Simulation summary

| compound | space group | system | method | remark | result |
|---|---|---|---|---|---|
| LaAgAl4Ge2 | R-3m, No. 166 | neutral germanium vacancy, 32-atom host supercell, chemical potentials taken from the elemental phases | r2SCAN | - | defect formation energy 2.03 eV |
| In3Al2As4Sb | Imm2, No. 44 | (010) surface, 4.3 Å thick layer | HSE06 | - | electron affinity 3.41 eV |
| NaAuCo2O4 | C2/m, No. 12 | - | SOGGA | doubtful: it includes the strain energy of another functional's geometry | ΔHf -0.94 eV/atom |
| Ta2Se | P4/nmm | Mg substituting for Ta (13-fold site), 1 in 16 | PET-OMAD-S (machine-learned potential) | doubtful: it includes the strain energy of another functional's geometry | ΔE_sub 0.27 eV |
| CrPd3 | Fmmm, No. 69 | neutral oxygen in an interstitial position, supercell of 32 atoms | PBEsol | - | density of states within about 0.4 eV of the Fermi energy 1.103 states/eV per atom; net spin magnetization integrated over the cell 0.090 μ_B; maximum site-projected spin moment 2.836 μ_B |
| C54 TiSi2 | - | bismuth incorporated on the titanium sublattice, substituted fraction x = 1/12 | HISS | - | density of states within about 0.4 eV of the Fermi energy 0.282 states/eV per atom |
| Mg2ScPd | Cmcm | Ta substituting for Sc, 1 in 6 | MS-PBEl | - | ΔE_sub 2.34 eV |
| BaGa2Si2 | Cmcm, No. 63 | neutral oxygen in an interstitial position, supercell of 30 atoms | vdW-DF-cx | - | density of states within about 0.4 eV of the Fermi energy 0.178 states/eV per atom |
| BaRuPF | P4/nmm | (100) surface, 10.2 Å film | r2SCAN | - | computed bandgap energy 0.00 eV |
| InGa3P3Sb | P3m1, No. 156 | (11-20) surface, 8.1 Å thick layer | HISS+SOC | doubtful: it includes the strain energy of another functional's geometry | surface energy 0.57 J/m2 |
| SiSbTe3 | R-3 | sheet, 2 layers | vdW-DF2 | - | electron affinity 3.98 eV |
| BiB2O4F | P32 | Zn substituting for B (next to 1 F and 3 O), 1 in 6 | PBEsol | - | ΔE_sub 5.12 eV |
| SnTeS4 | - | tantalum incorporated on the tin sublattice in a sheet, substituted fraction x = 1/12 | rMS-RPBEl | doubtful: it includes the strain energy of another functional's geometry | ΔE_sub -1.79 eV |
| CaNiSb2 | P4/nmm, No. 129 | neutral antisite antimony on the nickel sublattice, 32-atom host supercell, chemical potentials taken from the elemental phases | BLYP | doubtful: it includes the strain energy of another functional's geometry | defect formation energy 2.47 eV |
| Au4CuSn3 | P-6m2 | - | r2SCAN | - | a-axis lattice constant 4.161 Å; lattice constant c 11.47 Å |
| NaMgCuF6 | P312 | (11-20) surface, 5.1 Å film | r2SCAN | doubtful: the run may have ended in a false, metastable or unconverged electronic or spin state | electron affinity 7.66 eV |